Computed values

BaSrAl4S8 (space group C222) by PBEsol → electron effective mass m* 0.75 m0
(110)-oriented Au3InSb2 surface (space group I4/mmm, no. 139), 8.4 Å thin film by r2SCAN → mean nearest-neighbour (NN) spacing 2.768 Å, slab thickness between the outermost nuclei 5.705 Å, minimum interatomic distance 2.711 Å
Sc3ZnAl2 (space group P4/mmm, no. 123), gallium atom occupying a zinc lattice site, substituted fraction x = 1/4 by PBEsol → mean density of states in a window of roughly ±0.4 eV centred on EF 0.549 states/eV per atom
In2TeSe (space group R-3m) by GAM → enthalpy of formation -0.15 eV per atom
(110)-oriented MgZrPd2 surface (space group P4/mmm, no. 123), 4.5 Å thin film by HSE06 (remark: doubtful: it includes the strain energy of another functional's geometry) → surface energy 1.21 J m⁻²
Ba7F12Cl2 (space group P-6) by HSE06 → calculated widest band gap in the vicinity of the Fermi level 7.600 eV, calculated highest occupied to lowest unoccupied eigenvalue gap 7.600 eV
SrSc2Te4 (space group P21/m), S substituting for Te (next to 3 Sc), 1 in 16 by r2SCAN → cell parameter a 4.247 Å, cell parameter along the b axis 14.59 Å, unit-cell edge length c 7.239 Å, mean dopant-site bond length (CN = 3) 2.628 Å, volume change per atom -1.859 %
(010)-oriented KSnH surface (space group P21/m, no. 11), 9.2 Å thin film by sX-LDA → IP 3.25 eV